Computed values

Task: estimate the PBEsol result for ordered Sn0.25Ge0.75O2 (space group P2/m) (remark: without LO-TO splitting).
Answer: ω_max(Γ) 794 1/cm